Simulation summary

[PBEsol ΔSCF on r2SCAN+rVV10 geometries] Rh(111) (clean surface), N atom (bonded to 2 C and Hf, and to Rh of the surface; one of 3 alike) of intact adsorbed Hf(NMe2)4, coverage 1.01 per nm² (remark: its lab check passed, but had no case like this): N 1s core-electron binding energy (CEBE) from EF on a scale anchored to one measured line = 398.69 eV
[r2SCAN ΔSCF on r2SCAN+rVV10 geometries] gaseous tris(dimethylamino)(methyl)silane (SiMe(NMe2)3), N atom (bonded to 2 C and Si; one of 3 alike), isolated molecule: N 1s CEBE (vs. vacuum, calibrated to one measured line) = 403.61 eV, N 1s binding energy shift relative to N bonded to 3 H in gas-phase NH3 = -1.91 eV, initial-state contribution to the N 1s core-level shift relative to N bonded to 3 H in gas-phase NH3 = -0.18 eV, N 1s final-state shift (screening part only) vs. N bonded to 3 H in NH3(g) = -1.73 eV
[HSE06 ΔSCF on r2SCAN+rVV10 geometries] β-Si3N4(0001) with 6.0 NH2 and 6.0 NH per nm², N atom (in C4H14N3Zr; bonded to 2 C and Zr; one of 2 alike) of the adsorbed product of the step N-Zr(NMe2)3* + NH3 → N-Zr(NH2)(NMe2)2* + HNMe2 (earlier: Zr(NMe2)4 binds at N-H and loses NMe2 as HNMe2), coverage 0.67 per nm² (remark: its lab check passed, but had no case like this; the product may have lower forms): N 1s core-electron binding energy (CEBE) from the adsorbate-free substrate's vacuum level on a scale anchored to one measured line = 401.15 eV, N 1s relative binding energy (substrate line set to zero) = 0.71 eV
[r2SCAN ΔSCF on r2SCAN+rVV10 geometries] low-cristobalite SiO2 (101) facet terminated by single silanols at 4.9/nm², N atom (in a molecule with no bond to the surface; bonded to N and C; accepting an H bond from O) of intact adsorbed benzotriazole, coverage 0.61 per nm² (remark: its lab check passed, but had no case like this): N 1s core-electron binding energy (CEBE) from the adsorbate-free substrate's vacuum level on a scale anchored to one measured line = 405.48 eV
[HSE06 ΔSCF on r2SCAN+rVV10 geometries] hydroxylated wurtzite ZnO(0001), with 5.6 bridging OH per nm², N atom (in C6H18HfN3; bonded to 2 C and Hf, and to Zn of the surface; one of 2 alike) of the adsorbed product of the step O-H* + Hf(NMe2)4 → O-Hf(NMe2)3* + HNMe2, coverage 0.92 per nm² (remark: its lab check passed, but had no case like this; the slab has an unscreened polarization field; the slab's own field lowers the top's lines by roughly 0.2 eV against the substrate's; the product may have lower forms): N 1s core-electron binding energy (CEBE) from the adsorbate-free substrate's vacuum level on a scale anchored to one measured line = 400.93 eV
[r2SCAN ΔSCF on r2SCAN+rVV10 geometries] hydroxylated (-111) surface of monoclinic ZrO2 with 4.5 bridging OH groups per nm², N atom (in C9H17N2Zr; bonded to 2 C and Zr, and to Zr of the surface; one of 2 alike) of the adsorbed product of the step O-H* + ZrCp(NMe2)3 → O-Zr(C5H5)(NMe2)2* + HNMe2, coverage 0.75 per nm² (remark: its lab check passed, but had no case like this; the product may have lower forms): N 1s core-electron binding energy (CEBE) from the adsorbate-free substrate's vacuum level on a scale anchored to one measured line = 402.61 eV
[r2SCAN ΔSCF on r2SCAN+rVV10 geometries] Cl-terminated Si(100)-(2×1) (one Cl per dimer atom), N atom (bonded to 2 Si of the surface) of reacted NF3 (split into N (on Si) and 3 × F (on Si)), coverage 0.85 per nm² (remark: other products may be lower): N 1s core-electron binding energy (CEBE) from the adsorbate-free substrate's vacuum level on a scale anchored to one measured line = 401.29 eV
[HSE06 ΔSCF on r2SCAN+rVV10 geometries] AlN(10-10) surface with every topmost Al capped by one NH2 and every topmost N by one H, surface N atom (bonded to 2 H and Al, and to Al of the adsorbate; donating 2 H bonds to N; level with the adsorbate-free surface's top heavy atom) beside the adsorbed product of the step N-H* + AlCl3 → N-AlCl2* + HCl, coverage 1.08 per nm² (remark: its lab check passed, but had no case like this; the product may have lower forms): N 1s core-electron binding energy (CEBE) from the adsorbate-free substrate's vacuum level on a scale anchored to one measured line = 402.93 eV, N 1s relative binding energy (substrate line set to zero) = 1.99 eV